compound, space group, system, functional, remark, result, expt.
MnNiCl2I2, Cm, "sheet, 1 layer", DFT-LDA, doubtful, work function 5.1 eV, -
H2FeO2, P-3m1, "sheet, 3 layers", HSE06 hybrid DFT, -, net moment 0.8 μB/atom, -
yttrium niobate (YNbO₄), #13, "(001)-oriented surface, 5.3 Å thick", r2SCAN meta-GGA, -, ionization energy 7.6 eV, -
Al4PAs2Sb, P-42m, "Se substituting for P, 1 in 8", DFT (PBE), -, substitution energy 0.4 eV, -
Sc₃BiO₆, #146, -, DFT (PBEsol), -, shear modulus (Hill average) 68.16 GPa; Young's modulus (Hill average) 178.6 GPa; elastic constant C11 278.6 GPa; elastic constant C12 142.8 GPa; elastic constant C13 102.0 GPa; elastic constant C33 197.8 GPa, -
CdSnSi2O6, C2/c, "neutral Si-on-Cd antisite, 40-atom cell", DFT (PBEsol), -, calculated widest gap near the Fermi level 2.102 eV; calculated gap between filled and empty levels 2.102 eV, -
Cd4HgS5, R3m, "(11-20) surface, 6.3 Å film", DFT-LDA, -, electron affinity 4.6 eV, -
dicopper tin trisulfide (Cu₂SnS₃), #9, "(010)-oriented surface, 5.7 Å thick", DFT (PBEsol), doubtful, work function 4.9 eV, -
AlGaSeS, -, free-standing 2D crystal, DFT (PBE), doubtful: the cell and its end members may not have kept one structure, energy of mixing from Al2SeS and Ga2SeS as such sheets -25.78 meV/atom, -
corundum vanadium sesquioxide, -, "(0001)-oriented surface, 9.5 Å thick", RPBE, doubtful: it includes the strain energy of another functional's geometry, surface energy 1.3 J/m2, -
Ga₂NAs, #156, -, RPBE, -, density of states within about 0.2 eV of the Fermi level 0.140 states/eV per atom, -
Ge₃Si₃N₈, #6, "Ga atom occupying a Ge lattice site (site 3 of 3), site fraction 1/6", DFT (PBE), -, substitution energy 0.7 eV, -
alpha-PbO, P4/nmm, "sheet, 2 layers", DFT-LDA, -, ionization energy 4.6 eV, -
InGaNAs, -, "(11-20) surface slab, film thickness ~8 Å, plane indexed on the ordered lattice, Sb replacing the outermost As atoms", PBE+D3, -, ionization energy 4.8 eV, -
MoSTe, #186, "free-standing 2D crystal, number of layers: 3", PBE+D3(BJ), -, work function 3.3 eV, -
TiPd2Te4Se2, P3m1, "sheet, 2 layers", DFT (PBE), -, density of states within about 0.2 eV of the Fermi level 0.525 states/eV per atom, -
Cd₄Se₃S, #215, -, DFT (PBE), -, density 5.168 g/cm³; mean distance to the nearest neighbour 2.625 Å; lattice constant a 6.135 Å; mean distance from Se to its 4 nearest neighbours 2.679 Å; mean distance from S to its 4 nearest neighbours 2.593 Å, -
Hf₃Zr₂N₅, #166, "O atom occupying a N lattice site (site 1 of 3), O doping level: 6.67%", DFT-LDA, -, density of states within about 0.4 eV of the Fermi level 0.323 states/eV per atom, -
Si₄Ge₃C, #215, "Bi atom occupying a Si lattice site, site fraction 1/16", DFT (PBEsol), -, density of states within about 0.4 eV of the Fermi level 0.169 states/eV per atom, -
Mo₃WS₁₂, #75, -, rev-vdW-DF2, -, hole mass (harmonic mean over directions) 0.912 m_e, -
IrRh2Sn, I4/mmm, "(100) surface, 4.0 Å film", r2SCAN meta-GGA, -, work function 4.6 eV, -
Al₂PAs, #160, "neutral Al antisite on the As site, biaxial ε∥ = +1.2% in (0001) ({111} in cubic indices), 28 atoms/cell", revPBE, -, net spin moment of the cell 2 μB; largest spin moment on one atom 0.139 μB, -
rhombohedral bismuth selenide, #166, "free-standing 2D crystal, 1L", DFT-LDA, -, ionization energy 5.9 eV, -
orthorhombic platinum silicide, #62, "neutral interstitial C, 32-atom supercell, Si-rich conditions", PET-OMAD-S (machine-learned potential), -, defect formation energy 3.9 eV, -
Al3As2Sb, P3m1, "(11-20) surface, 6.2 Å film", HSE06@PBE, -, electron affinity 4.8 eV, -
MgBe₃O₄, #8, -, HSE06@PBE, -, calculated widest gap near the Fermi level 7.291 eV; calculated gap between filled and empty levels 7.291 eV, -
In₆Se₅S, #8, -, HSE06@PBE, -, calculated band gap 1.0 eV, -
orthorhombic iron ditelluride, -, "(010)-oriented surface, 12.3 Å thick", PET-MAD-S 1.6 (machine-learned potential), -, surface energy 0.8 J/m2, -
In4Ga3AlN8, Cm, "neutral Ga vacancy (site 3 of 3), 32-atom cell, from the pure elements", DFT-LDA, doubtful: it includes the strain energy of another functional's geometry, defect formation energy 7.7 eV, -
TiTaNbC₃, #44, -, rev-vdW-DF2, doubtful: it includes the strain energy of another functional's geometry, energy of formation -0.8 eV/atom, -
copper (Cu), #225, "(110)-oriented surface, 8.8 Å thick", DFT-LDA, -, work function 4.4 eV, "work function = 4.7 eV (fcc, (110) face)"
SrCa₂F₆, #139, "In atom occupying a Ca lattice site, In doping level: 10%", r2SCAN meta-GGA, -, calculated widest gap near the Fermi level 4.348 eV; calculated gap between filled and empty levels 0.743 eV, -